r2SCAN+rVV10 run on a single Au adatom on Ag(111) finished: closest Ag separation at the diffusion saddle point (lowest-barrier hop) = 2.64 Å, saddle-point height over the outermost atom of the clean surface, lowest-energy hopping path = 2.02 Å, Bader charge in the transition state (TS) of the easiest hop = -0.32 e, abs(μ_spin) on the adatom (Hirshfeld, easiest-hop saddle) = 0.00 Bohr magnetons